First-principles data

gaseous SbCl2(NHtBu), name: (tert-butylamido)dichloroantimony by r²SCAN-D4//ωB97X-D3(BJ) (remark: not checked against measurements) -> vertical ionization potential 8.76 eV, adiabatic electron affinity (AEA) 1.53 eV, anion vertical electron detachment energy (VEDE) 2.71 eV
ionization of [Zr(C3H3O4)(OH)(H2O)4]²⁺ in water to H⁺ and the conjugate base [Zr(C3H2O4)(OH)(H2O)4]⁺, ligand, in any protonation state: malonate by ωB97M-V/SMD//B3LYP-D4 with 12 explicit outer waters (remark: this method missed its lab check; the method's mean absolute error on like measurements is 1.6 log units) -> pKa (25 °C) -0.8, standard-state reaction Gibbs free energy (25 °C) -4.8 kJ mol⁻¹
supported Sn_5 cluster on bare TiC(100), unreacted with the surface by RPBE (remark: the same calculation in r2SCAN+rVV10 missed its lab check; a larger cell may hold a lower, longer shape) -> flat-lying to heaped or upright conversion energy 0.94 eV
diamond cubic silicon, Bi substitutional next to a C substitutional, net spin 0 μB at charge +1 and 1 μB at charge 0 by HISS + one-dimensional multiphonon theory with HSE06 coupling (remark: from an extrapolated curve; near or past the s-wave limit, so it only shows fast capture; such values missed their lab check badly, and real capture can be far faster) -> direct multiphonon electron capture cross-section at 300 K, charge state +1 3.5e-13 cm²
otherwise hydrogen-covered (110) surface of silicon, reaction Ge2H5* + H* → GeH2* + GeH4(g) (elimination from an adsorbed fragment; the group's GeH3 leaves with the other site's H, and its Ge atom bonds to that site) at two bonded surface atoms (Ge-Ge2H5 and Ge-H), 1.25 nm² cell by r²SCAN+rVV10 (remark: its k-points omit Γ, so the gap may be too wide) -> vacuum-referenced highest occupied level of the unreacted slab -5.29 eV, vacuum-referenced LUMO level of the slab prior to the reaction -3.25 eV, highest occupied orbital energy E_HOMO of the reacted slab (vacuum level at zero, any gaseous product desorbed) -4.95 eV, vacuum-referenced LUMO level of the slab after the step and desorption of any gaseous product -3.19 eV
porous organosilicate glass (SiCOH) with a CH3:Si ratio of 2:3 (Si27C18O45H54 model), reaction Si-O + H2S → Si-SH + H-O of one molecule with one Si-O bond, at one 1.63 Å bond picked as typical, with the attacked Si bonded to 3 O and 1 C, and the leaving O to 2 Si at an angle of 143° to the bond by PBE0-D3(BJ) on r²SCAN+rVV10 geometries (remark: the glass is a bond-switching model) -> computed supercell bandgap at the Γ point prior to insertion of the molecule 7.82 eV, computed cell bandgap at the Γ point with the molecule adjacent, prior to reaction 6.55 eV, computed Γ-point band gap of the cell at the transition state 6.07 eV, computed supercell band gap at Γ in the product state 6.63 eV
Si(001) with an overlayer of HfO2, O vacancy (charge +2; 2.7 Å into the amorphous HfO2 from the interface; nearest its centre are O at 1.0 Å, Hf at 2.2 Å and Hf at 2.3 Å) in a stack by PBEsol on HSE06 geometries (remark: atoms' shifts narrowly missed their lab check; one small model of the interface; includes a wider rearrangement of the stack; atoms move off their sites) -> defect-induced initial-state O 1s core-level shift for one atom 1.0 Å from the defect center 0.40 eV, defect-induced initial-state Hf 4f core-level shift for one atom 2.2 Å from the defect center 0.46 eV, defect-induced initial-state Hf 4f core-level shift for one atom 2.3 Å from the defect center -0.08 eV, initial-state O 1s core-level shift (CLS) in binding energy due to the defect for a single atom at 2.5 Å from its centre (lower in value of 2 inequivalent sites there) 0.54 eV, initial-state O 1s core-electron binding energy shift (ΔCEBE) induced by the defect on one atom lying 2.5 Å from its centre, the higher in value of 2 classes at that radius 0.61 eV, defect-induced initial-state O 1s core-level shift for one atom 2.8 Å from the defect center 0.56 eV
titanium disilicide in Fddd, freestanding 1.24-nm-thick (010)-oriented thin film, with a the shortest axis and c the longest, 18 atomic layers, both faces Si-terminated and cut 0.72 Å above the next Ti layer, with 4.9 H atoms/nm² adsorbed in an ordered layer on the top face by r²SCAN (remark: this method missed its lab check on elements' work functions) -> (Φ_top + Φ_bottom)/2 4.48 eV
reaction Si3H8* → SiH3SiH2SiH2* + H* on Si-terminated NbSi2(10-12) precovered with 7.8 CH3 per nm², 1.53 nm² cell by optB88-vdW//rev-vdW-DF2 (remark: not checked against measurements; the surface itself rearranges; it may split as it lands; an adsorbed state may be short-lived; may include a further rebuilding of the surface) -> surface reaction energy ΔE, each adsorbate in its own cell -0.14 eV
neutral hydrolysis of the Si–C bond of the SiC or SiCO model cluster Si(OH)3-CH2SiH3 in water, 6 further explicit waters, in pure water, an alternative to the lowest path found, dissociative path by LC-ωPBE-D3(BJ)/SMD//B3LYP-D4 (remark: this method missed its lab check; rough, as a constrained structure stands in for a saddle) -> overall free-energy barrier ΔG‡ (25 °C, largest climb from the reactants or any earlier minimum) 187.5 kJ mol⁻¹
missing O atom with 2 H atoms added, near the boundary of monoclinic HfO2(001) on amorphous SiO2, 6.2 Å into the amorphous SiO2 from interface 1 by HSE (remark: one site in one model) -> net spin polarization N↑ − N↓ in charge state 0 0.00 μ_B
ferroelectric lithium niobate in R3c, Ni substituting for Nb, with the pure elements as reservoirs by HSE (remark: a hybrid suits this metal reservoir poorly; not checked against measurements) -> formation energy with the Fermi level at midgap 7.83 eV, defect charge state q (EF at midgap) -3 e, formation energy (charge +2, Fermi level at VBM) 7.04 eV, formation energy (charge +1, Fermi level at VBM) 8.43 eV, formation energy (charge -3, Fermi level at VBM) 15.53 eV
non-crystalline In–Ga–Zn oxide with [In]:[Ga]:[Zn] = 1:1:2, H atom (of a hydroxyl; nearest O at 0.996 and 1.65 Å; its O has Ga at 1.85 Å (which has 4 O), Zn at 1.97 Å (4 O)) at interstitial H (charge -1; as a hydroxyl; nearest metals Ga at 2.3 Å, Zn at 2.5 Å, Ga at 2.5 Å, Ga at 2.8 Å and Zn at 3.0 Å) by r²SCAN (remark: such values missed their lab check, which had only other elements; a learned potential made the glass; metals trap two of the electrons, and in HSE06 such forms are almost never as stable as charge +1; includes a lasting rearrangement of the glass) -> NQCC C_Q for ²H 0.199 MHz, η (EFG) 0.11
silicon nitride wet-etch step in which aqueous H3O⁺ breaks the Si-N bond of the model cluster SiF3-NHSiH3 by acid hydrolysis, 1 further explicit water, etchant at 1 mol/L, associative path by PBE0-D3(BJ)/SMD//B3LYP-D4 (remark: this method missed its lab check; with so few waters the separated reactants lie too high, so the etchant seems too reactive) -> Gibbs free energy of the product complex relative to the separated reactants at 25 °C -44.4 kJ mol⁻¹
a single Co adatom on Cu(110) under 1.5% of biaxial compression by r²SCAN+rVV10 -> shortest distance to an Cu atom at the transition state of the lowest-barrier hop 2.34 Å, elevation above the unadsorbed surface's outermost atom at the activated state of the easiest hop 0.89 Å, Bader charge in the transition state (TS) of the easiest hop 0.16 e, Hirshfeld spin moment (absolute value) of the diffusing adatom at the top of the lowest hopping barrier 2.08 μ_B
gaseous InMe2(dmp), name: (3-dimethylaminopropyl)dimethylindium (DADI) by binary-encounter-Bethe (BEB) theory on G0W0 levels//ωB97X-D3(BJ) (remark: not checked against measurements) -> energy of the electron-impact ionisation cross-section maximum 72 eV
low-density a-InGaZnO4 model with ρ = 5.24 g·cm⁻³, O atom (bonded to 1 In, 1 Ga and 1 Zn; 3.71 Å from the defect) at an O vacancy with one H 2.3 Å away (charge +1; as H on metal; the missing O was bonded to 1 In, 1 Ga and 1 Zn; the metals nearest to the vacant site are In at 2.1 Å, Zn at 2.4 Å, Ga at 3.3 Å, In at 3.5 Å and Zn at 3.7 Å) by HSE06 on r²SCAN geometries (remark: such values missed their lab check; a learned potential made the glass; includes a lasting rearrangement of the glass) -> ¹⁷O quadrupole coupling constant (C_Q) 5.92 MHz
gaseous NbCl5(NMe3), name: pentachloro(trimethylamine)niobium by G0W0@ωB97X-D3(BJ)//ωB97X-D3(BJ) (remark: not checked against measurements) -> binding energy of the occupied level numbered 7 from the HOMO, degenerate sets counted once 13.6 eV, binding energy of the occupied level numbered 8 from the HOMO, degenerate sets counted once 13.7 eV, binding energy of the occupied level numbered 9 from the HOMO, degenerate sets counted once 13.9 eV, binding energy of the occupied level numbered 10 from the HOMO, degenerate sets counted once 13.9 eV, binding energy of the occupied level numbered 11 from the HOMO, degenerate sets counted once 14.0 eV, binding energy of the occupied level numbered 12 from the HOMO, degenerate sets counted once 15.0 eV
interstitial Rh in amorphous Na2Si2O5, charge +3, Fermi level at mid-gap, mean over cells' lowest sites by r²SCAN (remark: not checked against measurements; a learned potential made the glass) -> dissolution energy relative to bulk Rh 4.93 eV, solution energy referenced to the isolated Rh atom -0.47 eV
ZB gallium arsenide, Ga antisite on the As site next to a missing As atom, net spin 0 μB at charge +1 and 1 μB at charge 0, in a metastable form at charge 0 by DD-r²SCAN -> mass-weighted displacement ΔQ between charge states +1 and 0 6.82 amu^½ Å, largest shift in atomic position between the relaxed +1 and 0 charge states 0.56 Å
ZrO2 (polar orthorhombic, No. 29) doped with La and V on 3.12% and 3.12% of the cation sites respectively, stress-free, one quasi-random Zr30LaVO64 cell by r²SCAN+rVV10 -> mass per unit volume 5.970 g/cc, effective polar phonon frequency 285 1/cm
cubic boron nitride, interstitial S diffusion, path: the lowest for long-range travel, charge 0 by GGA-PBEsol (remark: not checked against measurements) -> activation energy for migration 4.34 eV, ΔVm (> 0 if the migration barrier rises under compression) -0.6 Å^3, rate of change of the diffusion barrier with equibiaxial tensile strain in the (001) plane, lowest value over orientations -108 meV/%, highest slope of migration energy vs. tensile biaxial strain in the (001) plane among hop orientations 165 meV/%, lower limit over orientations of the slope of hopping barrier versus tensile strain, uniaxial loading along [110] -139 meV/%, highest change in migration barrier per unit tensile strain over all orientations, uniaxial stress along [110] 252 meV/%
non-crystalline In–Ga–Zn oxide with [In]:[Ga]:[Zn] = 1:4:1, O atom (bonded to 2 Ga and 1 Zn; 3.68 Å from the defect) at interstitial H (charge +1; as a hydroxyl; nearest metals Ga at 2.4 Å, In at 2.7 Å, Ga at 3.0 Å, Zn at 3.1 Å and Ga at 3.4 Å) by LAK on r²SCAN geometries (remark: such values missed their lab check; a learned potential made the glass) -> ¹⁷O quadrupole coupling constant (C_Q) 5.01 MHz
amorphous In-Ga-Zn oxide (In:Ga:Zn = 3:1:2), In atom (bonded to 6 O; 2.49 Å from the defect) at interstitial H (charge +1; as a hydroxyl; nearest metals In at 2.5 Å, Ga at 2.5 Å, In at 2.6 Å, In at 2.7 Å and Zn at 2.8 Å) by r²SCAN (remark: not checked against measurements; a learned potential made the glass; without the cell's charged background, about 0.2 eV higher per unit of positive charge; with the core hole its sign may differ) -> In 1s binding energy shift without final-state effects, relative to the In average in the defect-free film 0.15 eV, initial-state chemical shift of the In 1s XPS binding energy from the same atom's defect-free value 0.09 eV
SiO2 film on the Si(111) substrate in model 2, O atom (bonded to 2 Si at 1.61 to 1.63 Å with an angle of 142°; 3.0 Å from the defect's centre; 1.3 Å into the amorphous SiO2 from the interface) at a Si dangling bond (backed by three O) (charge 0; spin moment 1 μB; 1.2 Å into the amorphous SiO2 from the interface) in a stack by HSE06 ΔSCF (remark: atoms' shifts narrowly missed their lab check; one small model of the interface; the mean of any spin-split line) -> O 1s core-electron binding energy shift (ΔCEBE), zeroed at the interior average of the amorphous SiO2 film without the defect -0.73 eV
CoH(PF3)4* dissociation to Co(PF3)4* and H* on the Co/Si-terminated CoSi(100) surface at a preadsorbed N(CH3)2 coverage of 2.6 nm⁻², 1.56 nm² cell by r²SCAN+rVV10//rev-vdW-DF2 (remark: the same calculation in rev-vdW-DF2 missed its lab check on clean surfaces' barriers; the slab's lower magnetic state isn't used; the clean surface's value is doubtful) -> ETS(covered) − ETS(clean), both relative to the gas phase 0.31 eV
a-SiO2/a-InGaZnO4 stack (model 2), O atom (bonded to 1 Ga at 1.82 Å, 1 Zn at 1.98 Å and 1 In at 2.05 Å; 2.1 Å from the defect's centre; 1.8 Å into the amorphous InGaZnO4 from the interface) at a Ga vacancy with added H (charge -2; 1.1 Å into the amorphous InGaZnO4 from the interface) in a stack by HSE (remark: one small model of the interface; includes a wider rearrangement of the stack; atoms move off their sites) -> O IAO charge (ground state) -0.97 e
InP (F-43m) with Ga on 1.56% of the In sites (3.1×10²⁰ cm⁻³), periodic array of neutral dopants, at the undoped r2SCAN+rVV10 lattice, no spin-orbit coupling by TASK on r²SCAN geometries (remark: not checked against measurements) -> number of itinerant carriers in the host bands per dopant 0.00
osmium in P6_3/mmc, vacancy-trapped nitrogen by r²SCAN (remark: not checked against measurements) -> log10 of the vacancy concentration per host atom required to trap 50% of the N at 100 °C -30.3, log10 of the vacancy concentration per host atom required to trap 50% of the N at 400 °C -17.0, log10 of the vacancy concentration per host atom required to trap 50% of the N at 800 °C -10.8
unfunctionalized RuAl(110), ordered monolayer of the amine C18H39N (R-NH2 → RNH2*, R = octadecyl), 3.99 molecules per nm², 1 per cell by rev-vdW-DF2 (remark: r2SCAN+rVV10's magnetism here may be an artefact) -> count of tail torsion angles in the gauche state 0 per cell, avg. no. of bonds to substrate 1 per molecule, distance from the adsorbed molecule's N to the surface Ru it is bonded to 2.24 Å
hydroxylated wurtzite ZnO(10-10) slab with surface densities of 3.0 terminal OH, 3.0 bridging OH and 3.0 H2O per nm², C atom (in C9H24HfN3; bonded to 3 H and C; one of 3 alike) of the adsorbed product of the step O-H* + Hf(NEtMe)4 → O-Hf(NEtMe)3* + HNEtMe, coverage 0.75 per nm² by r²SCAN+rVV10 (remark: the product may have lower forms) -> d_C-H 1.09 Å, r(C-C) 1.53 Å, vertical distance above the highest heavy atom of the adsorbate-free surface 2.1 Å
bare Mo(110), band of the C-H stretch of CH3 bonded to N (the higher in wavenumber of 2 such; 2 modes per cell) at the reacting site before the step NMe2* + H* → HNMe2 (earlier: HNMe2 dissociates at a bond to H), 1.1 nm² cell by GGA-PBEsol (remark: such values missed their lab check in r2SCAN+rVV10) -> mean harmonic wavenumber weighted by IR intensity 2909 1/cm